{"formula": "Y2NiOsC4", "sg": "Pmm2", "xc": "r²SCAN", "density [g/cm³]": 7.73, "formation energy ΔEcp relative to the most competing phases [meV per atom]": 88, "E_coh [eV atom⁻¹]": 6.73, "total density of states (TDOS) at EF [per eV per atom]": 0.32}
{"formula": "Sr4Fe2Ga2O11", "sg": "Cmmm", "xc": "r2SCAN+U", "density [g/cm³]": 5.67}
{"formula": "Li4O8Ti3", "sg": "C2", "xc": "r²SCAN", "density [g/cm³]": 3.48, "formation energy ΔEcp relative to the most competing phases [meV per atom]": 14, "E_coh [eV atom⁻¹]": 5.82}
{"formula": "IMnSbSe2", "sg": "C2/m", "xc": "r2SCAN+rVV10", "density [g/cm³]": 5.68, "formation energy ΔEcp relative to the most competing phases [meV per atom]": -2, "E_coh [eV atom⁻¹]": 3.22}
{"formula": "FeMnTe2", "sg": "Pna21", "xc": "r2SCAN+rVV10", "density [g/cm³]": 5.18, "formation energy ΔEcp relative to the most competing phases [meV per atom]": 118, "E_coh [eV atom⁻¹]": 3.56}
{"formula": "Cl6K2LiRh", "sg": "C2/m", "xc": "r2SCAN+rVV10", "density [g/cm³]": 2.83, "formation energy ΔEcp relative to the most competing phases [meV per atom]": -7, "E_coh [eV atom⁻¹]": 3.46}
{"formula": "CaLiO4V", "sg": "Cmcm", "xc": "r²SCAN", "density [g/cm³]": 3.02, "formation energy ΔEcp relative to the most competing phases [meV per atom]": 2, "E_coh [eV atom⁻¹]": 5.69}
{"formula": "Al2BaSe4", "sg": "Cccm", "xc": "r²SCAN", "density [g/cm³]": 4.11, "formation energy ΔEcp relative to the most competing phases [meV per atom]": -64, "E_coh [eV atom⁻¹]": 4.29, "measured": "Al2BaSe4 (P4/nnc): density 4.18 g/cm³ (directly measured density)"}
{"formula": "AuLiS", "sg": "Fddd", "xc": "r2SCAN+rVV10", "density [g/cm³]": 7.01, "formation energy ΔEcp relative to the most competing phases [meV per atom]": -3, "E_coh [eV atom⁻¹]": 3.63}
{"formula": "molybdenum trichloride (MoCl3)", "sg": "R-3", "xc": "r2SCAN+rVV10", "density [g/cm³]": 3.64, "formation energy ΔEcp relative to the most competing phases [meV per atom]": -88, "E_coh [eV atom⁻¹]": 3.75, "measured": "MoCl3 (monoclinic): density 3.74 g/cm³ (298 K)"}
{"formula": "GeSbI2", "sg": "P-3m1", "xc": "r2SCAN+rVV10", "density [g/cm³]": 5.25, "formation energy ΔEcp relative to the most competing phases [meV per atom]": 37, "E_coh [eV atom⁻¹]": 2.65}
{"formula": "β-nickel pyroarsenate", "xc": "r²SCAN", "density [g/cm³]": 4.97, "formation energy ΔEcp relative to the most competing phases [meV per atom]": 37, "E_coh [eV atom⁻¹]": 4.45}
{"formula": "BaAu3Ge", "sg": "P4/nmm", "xc": "r²SCAN", "density [g/cm³]": 11.32, "formation energy ΔEcp relative to the most competing phases [meV per atom]": -42, "E_coh [eV atom⁻¹]": 3.82, "total density of states (TDOS) at EF [per eV per atom]": 0.49}
{"formula": "EuLi4Pb2Sr", "sg": "R-3m", "xc": "r²SCAN", "density [g/cm³]": 6.10, "formation energy ΔEcp relative to the most competing phases [meV per atom]": 1, "E_coh [eV atom⁻¹]": 2.49, "total density of states (TDOS) at EF [per eV per atom]": 0.10}
{"formula": "cadmium disulfate (CdS2O7)", "sg": "P21/c", "xc": "r²SCAN", "density [g/cm³]": 3.41, "formation energy ΔEcp relative to the most competing phases [meV per atom]": -48, "E_coh [eV atom⁻¹]": 4.10}
{"formula": "BaCrCuS3", "sg": "Cmcm", "xc": "r²SCAN", "density [g/cm³]": 4.82, "formation energy ΔEcp relative to the most competing phases [meV per atom]": 18, "E_coh [eV atom⁻¹]": 4.36}
{"formula": "AlF6Zr", "sg": "P-1", "xc": "r²SCAN", "density [g/cm³]": 3.56, "formation energy ΔEcp relative to the most competing phases [meV per atom]": 114, "E_coh [eV atom⁻¹]": 5.55}
{"formula": "AsGe3KS5", "sg": "P1", "xc": "r2SCAN+rVV10", "density [g/cm³]": 3.36, "E_coh [eV atom⁻¹]": 3.68}
{"formula": "LaRhSi", "sg": "P213", "xc": "r2SCAN+rVV10", "density [g/cm³]": 6.93, "formation energy ΔEcp relative to the most competing phases [meV per atom]": -25, "E_coh [eV atom⁻¹]": 6.00, "total density of states (TDOS) at EF [per eV per atom]": 0.30}
{"formula": "C4MgNa2", "sg": "C2/m", "xc": "r²SCAN", "density [g/cm³]": 1.48, "E_coh [eV atom⁻¹]": 4.73}
{"formula": "LiNOSi", "sg": "Pna21", "xc": "r²SCAN", "density [g/cm³]": 2.73, "formation energy ΔEcp relative to the most competing phases [meV per atom]": 91, "E_coh [eV atom⁻¹]": 5.42}
{"formula": "GaNa2NiO4", "sg": "P-1", "xc": "r2SCAN+U", "density [g/cm³]": 4.94, "formation energy ΔEcp relative to the most competing phases [meV per atom]": 9}
{"formula": "AsBaCu", "sg": "P63/mmc", "xc": "PBE", "density [g/cm³]": 5.98, "formation energy ΔEcp relative to the most competing phases [meV per atom]": -51, "E_coh [eV atom⁻¹]": 3.57, "total density of states (TDOS) at EF [per eV per atom]": 0.09}
{"formula": "ThO(CN2)", "sg": "P21/m", "xc": "r²SCAN", "density [g/cm³]": 6.65, "E_coh [eV atom⁻¹]": 6.91}
{"formula": "GaIr2Sc", "sg": "I4/mmm", "xc": "PBE", "density [g/cm³]": 13.50, "formation energy ΔEcp relative to the most competing phases [meV per atom]": 19, "E_coh [eV atom⁻¹]": 6.11, "total density of states (TDOS) at EF [per eV per atom]": 0.15}
{"formula": "As2K5Mn6Sb4", "sg": "I4/mmm", "xc": "PBE", "density [g/cm³]": 4.24, "formation energy ΔEcp relative to the most competing phases [meV per atom]": 72, "E_coh [eV atom⁻¹]": 2.86, "total density of states (TDOS) at EF [per eV per atom]": 0.17}
{"formula": "Mn8Ni6Ge3", "sg": "Pm-3m", "xc": "r²SCAN", "density [g/cm³]": 7.03, "formation energy ΔEcp relative to the most competing phases [meV per atom]": 406, "E_coh [eV atom⁻¹]": 3.72, "total density of states (TDOS) at EF [per eV per atom]": 0.38}
{"formula": "B2F2HgTi2", "sg": "P-3m1", "xc": "r2SCAN+rVV10", "density [g/cm³]": 6.73, "E_coh [eV atom⁻¹]": 5.36, "total density of states (TDOS) at EF [per eV per atom]": 0.29}
{"formula": "CrI6K2Li", "sg": "P-3m1", "xc": "r2SCAN+rVV10", "density [g/cm³]": 4.04, "formation energy ΔEcp relative to the most competing phases [meV per atom]": 45, "E_coh [eV atom⁻¹]": 2.76}
{"formula": "CuF6Li2Tl", "sg": "R-3", "xc": "r²SCAN", "density [g/cm³]": 4.68, "E_coh [eV atom⁻¹]": 3.80}
{"formula": "double perovskite NiO6OsSr2", "sg": "I4/m", "xc": "r2SCAN+U", "density [g/cm³]": 7.11, "total density of states (TDOS) at EF [per eV per atom]": 0.44}
{"formula": "anti-Ruddlesden-Popper I2Na4O", "xc": "r2SCAN+rVV10", "density [g/cm³]": 3.58, "formation energy ΔEcp relative to the most competing phases [meV per atom]": -6, "E_coh [eV atom⁻¹]": 2.93}